DFT results

Q: What does PBEsol give for ZrPd in P4/nmm, no. 129?
A: The volume is 18.1 Å³/atom.